First-principles data

At the GGA-PBEsol level, the band of the O-H stretch of OH bonded to two Ta (the higher in wavenumber of 2 such; one mode per cell) on OH-terminated amorphous Ta2O5 (4.7 OH nm⁻²) (simulation cell of 1.3 nm²) (remark: such values missed their lab check in r2SCAN+rVV10; one small patch, and a learned potential made the glass) shows a harmonic vibrational wavenumber ν̃ of 3714 1/cm.

According to scalar-relativistic r2SCAN, an isolated Os⁰–Au⁰ atom pair (spin treatment: unrestricted, state: lowest found) has a difference between the numbers of majority- and minority-spin electrons at 0.45 Å of 1, a difference between the numbers of majority- and minority-spin electrons at 0.5 Å of 1, a difference between the numbers of majority- and minority-spin electrons at 0.6 Å of 1, a difference between the numbers of majority- and minority-spin electrons at 0.7 Å of 3, a difference between the numbers of majority- and minority-spin electrons at 0.8 Å of 3 and a difference between the numbers of majority- and minority-spin electrons at 0.9 Å of 3.

At the CCSD(T)//ωB97X-D3(BJ) level, the gas-phase protolysis HfCl4 + H2O2 → Hf(OOH)Cl3 + HCl (remark: the same calculation in ωB97M-V missed its lab check on transition metals' reaction enthalpies) shows an enthalpy of reaction at 298 K of -6.2 kJ mol⁻¹.

At the r²SCAN level, a Ga atom (bonded to 4 O at 1.80 to 1.94 Å) in low-density a-InGaZnO4 (ρ = 4.75 g/cm³) (defect-free quenched configuration #3) (remark: such values missed their lab check; a learned potential made the glass) shows a ⁷¹Ga QCC (C_Q) of 26.4 MHz and an asymmetry parameter of the nuclear quadrupole interaction of 0.22.

At the RPBE//rev-vdW-DF2 level, CH2NC dissociation into CH2 and CN on the Si-terminated (011) surface of IrSi (lattice axes b < a < c) shows a barrier height from the adsorbed reactant to the transition state of 1.47 eV.

According to r2SCAN+rVV10, an inhibitor layer of CF3COOH (bound by CF3COOH → C2OF3* + O* + ½ H2) on pristine Mo(110) (supercell area of 1.54 nm²) (remark: this method missed its lab check on layers' densities and losses; the first product reacted further) has an incremental reaction energy per molecule from 0 to 0.7 molecules per nm² of -4.38 eV, an incremental reaction energy per molecule from 0.7 to 1.3 molecules per nm² of -4.52 eV, an incremental reaction energy per molecule from 1.3 to 2 molecules per nm² of -4.25 eV, an incremental reaction energy per molecule from 2 to 2.6 molecules per nm² of -3.49 eV, an incremental reaction energy per molecule from 2.6 to 3.3 molecules per nm² of -3.81 eV and an incremental reaction energy per molecule from 3.3 to 3.9 molecules per nm² of -2.77 eV.

According to r2SCAN+rVV10, the etch step *ReO + *O → ReO2(g) (the Re is an adatom, and takes O from the terrace) on Re(0001) with 8.6 O per nm² on its terrace (1.05 nm² cell) has a ΔE_ZPE for the activation barrier of -0.02 eV.

At the scalar-relativistic ωB97M-V level, an isolated He⁰–Cl⁰ atom pair (b = 0 trajectory on the lowest electronic state found, as a function of relative translational energy) (remark: not checked against measurements) shows a minimum approach distance at an energy of 1000 eV of 0.1831 Å and a minimum approach distance at an energy of 3000 eV of 0.0928 Å.

At the r2SCAN+rVV10 level, a Cl atom (no bond to the surface; accepting 3 H bonds from N) of reacted HCl (split into Cl (with no bond to the surface) and H (on N)) on Si3N4(10-10) (β phase, NH2: 4.5 nm⁻², NH: 4.5 nm⁻²) (coverage 0.76 × 10¹⁴ cm⁻²) (remark: other products may be lower) shows a minimum H···A hydrogen-bond distance with this atom as acceptor A and N as donor of 2.08 Å and a height z (z = 0 at the top heavy atom of the adsorbate-free surface) of 0.6 Å.

According to HSE, Se at the Si position in C40 MoSi2 (remark: an unsure finite-size correction; a charge may not be stable; this method missed its lab check) has a (2+/1+) defect level above the top of the valence band of 0.27 eV, a (2+/1+) defect level below the bottom of the conduction band of 0.27 eV, a (1+/0) defect level above the top of the valence band of 0.28 eV and a (1+/0) defect level below the bottom of the conduction band of 0.26 eV.

At the ωB97M-V//ωB97X-D3(BJ) level, the gas-phase dissociation Rh(C5Me5)(cod) → Rh(cod) + C5Me5 (cod: 1,5-cyclooctadiene) (remark: not checked against measurements) shows a bond dissociation energy at 0 K of 3.95 eV.

According to PBE0-D3(BJ)//ωB97X-D3(BJ), the gas-phase dissociative ionization e⁻ + AlCl(SMe) → AlCl + SMe⁺ + 2 e⁻ (remark: not checked against measurements) has a 0 K thermochemical threshold energy of 11.01 eV.

At the transition-state theory on r2SCAN+rVV10 level, a Co adatom on Ru(0001) (remark: this method missed its lab check on barriers) shows a hopping rate per path in the easiest direction at 25 °C of 1.7e+09 s⁻¹, a hopping rate per path in the easiest direction at 100 °C of 7.6e+09 s⁻¹, a hopping rate per path in the easiest direction at 250 °C of 4.1e+10 s⁻¹ and a hopping rate per path in the easiest direction at 400 °C of 1e+11 s⁻¹.

According to scalar-relativistic LDA, an isolated pair of neutral N and Zn atoms (lowest electronic state found, head-on collision, by centre-of-mass energy) (remark: not checked against measurements) has a minimum approach distance at an energy of 1 eV of 1.452 Å, a minimum approach distance at an energy of 3 eV of 1.350 Å, a minimum approach distance at an energy of 10 eV of 1.182 Å, a minimum approach distance at an energy of 30 eV of 0.985 Å, a minimum approach distance at an energy of 100 eV of 0.744 Å and a minimum approach distance at an energy of 300 eV of 0.550 Å.

According to r²SCAN, an In atom (bonded to 6 O; 3.53 Å from the defect) at an O vacancy holding two H (charge +2; as one H on metal and a hydroxyl; the missing O was bonded to 4 In; nearest metals In at 2.1 Å, In at 2.2 Å, In at 2.3 Å, In at 2.6 Å and In at 3.6 Å) in non-crystalline In-Ga oxide of metal composition In:Ga = 2:1 (remark: such values missed their lab check, which had only other elements; a learned potential made the glass) has a quadrupole coupling constant C_Q of ¹¹⁵In of -129 MHz and an asymmetry parameter of the nuclear quadrupole interaction of 0.34.

According to LAK on r2SCAN geometries, an In atom (neighbours O at 2.05, 2.14, 2.15, 2.35 and 2.55 Å; H at 1.84 Å; nearest metal In at 3.18 Å; 1.84 Å from the defect) at interstitial H (charge -1; as H on metal; nearest metals In at 1.8 Å, In at 2.0 Å, In at 2.8 Å, In at 3.2 Å and In at 3.3 Å) in amorphous In2O3 (a-In2O3) (remark: such values missed their lab check, which had only other elements; a learned potential made the glass; usually not the lowest form at this charge; the sign means little, as η is near 1) has a quadrupole coupling constant C_Q of ¹¹⁵In of 266 MHz and an asymmetry parameter of the nuclear quadrupole interaction of 0.98.

According to a collision-limit estimate on ωB97M(2)//PBE0-D3(BJ), the gas-phase reaction MoCl4(OiPr) → MoCl4 + OiPr (remark: not checked against measurements) has an upper bound on log10(k∞/s⁻¹) at 200 °C of -9.4, an upper bound on log10(k∞/s⁻¹) at 300 °C of -4.5 and an upper bound on log10(k∞/s⁻¹) at 400 °C of -1.0.

At the harmonic transition-state theory on RPBE//rev-vdW-DF2 level, the loss of SiI from cyclo[CH(SiI)CHCHCHCH](a) to give Cp(a) + SiI(a) on δ-phase Ni2Si (Ni-terminated (100) surface, cell edges b < a < c) shows a 200 °C forward rate constant, log10(k/s⁻¹) of 7.1, a 300 °C forward rate constant, log10(k/s⁻¹) of 8.2 and a 400 °C forward rate constant, log10(k/s⁻¹) of 9.0.

According to scalar-relativistic r2SCAN, an isolated Li⁰–Ag⁰ atom pair (spin treatment: unrestricted, state: lowest found) has a difference between the numbers of majority- and minority-spin electrons at 0.1 Å of 2, a difference between the numbers of majority- and minority-spin electrons at 0.125 Å of 2, a difference between the numbers of majority- and minority-spin electrons at 0.15 Å of 2, a difference between the numbers of majority- and minority-spin electrons at 0.2 Å of 2, a difference between the numbers of majority- and minority-spin electrons at 0.25 Å of 0.00 and a difference between the numbers of majority- and minority-spin electrons at 0.3 Å of 0.00.

According to r2SCAN+rVV10, a Pbcn HfO2 (111) slab in vacuum (5 cation layers) (indexing cell 4.9 Å × 5.7 Å × 5.2 Å, O-to-NH substitution density of 2 per 48 Å² per side) (remark: not checked against measurements; it may have no barrier to the lower form; only metastable) has a surface energy γ (mean of both faces, relative to the crystal and free NH3 and H2O at 0 K) of 2.42 J/m², an E − E_ref (ref.: bulk monoclinic P21/c with isolated NH3 and H2O at 0 K) of 848.7 meV per cation, a ΔE_rxn of the bare slab with NH3, evolving H2O, per O exchanged for NH (negative if exothermic) of 1.079 eV and an energy relative to the most stable structure found for this film of 97 meV per cation.

At the r2SCAN+rVV10 level, the reaction [C4H9S]* + HfCp(NMe2)3 → NMe2* + [C4H9S]Hf(C5H5)(NMe2)2 (HfCp(NMe2)3 = (cyclopentadienyl)tris(dimethylamido)hafnium) at a full inhibitor layer of butanethiol (bound by BuSH → C4H9S* + ½ H2; 6.1 per nm²) on pristine Cu(111) (supercell area of 1.48 nm²) (remark: not checked against measurements; a structure isn't fully relaxed; a surface atom is drawn up, over an unknown barrier; an inhibitor lifts off the surface, over an unknown barrier; from a constrained structure, not a true saddle) shows an energy of the transition state with respect to the separated reactants of 3.29 eV and a transition-state energy relative to the adsorbed state of 3.77 eV.

According to ωB97M-V//ωB97X-D3(BJ), the gas-phase oxidative addition Mo(CH2CHCH2)Cp(CO) + HCl → MoH(CH2CHCH2)CpCl(CO) (remark: this method missed its lab check on activation energies; part of the path wasn't followed, so the barrier may be higher) has a ΔH‡(298 K) relative to separated reactants on the singlet surface of -44.7 kJ mol⁻¹.

At the r2SCAN+rVV10//rev-vdW-DF2 level, the reaction TiBr4(g) + 8 SiH3Cl(g) → TiSi2(s) + 2 SiBr2(g) + 4 SiCl2(g) + 12 H2(g) (remark: this method missed its lab check, putting depositions too far uphill) shows a ΔE_rxn (electronic) of 9.91 eV, a ΔG_rxn (200 °C, each gas at 1 bar) of 4.02 eV, a ΔG_rxn (300 °C, each gas at 1 bar) of 2.93 eV and a ΔG_rxn (400 °C, each gas at 1 bar) of 1.83 eV.

At the HSE level, interstitial H near the interface of amorphous HfO2 on amorphous InGaZn4O7 (6.4 Å into the amorphous InGaZn4O7 from interface 2, bonded to 1 O at charge +1, bonded to 1 Ga at charge -1) (remark: one site in one model) shows a total spin moment in charge state 0 of 1 μB, an intrinsic atomic orbital charge, H atom, q = 0 of -0.03 e and a Hirshfeld spin population of the most spin-polarized atom, H, charge state 0 of 0.41 μB.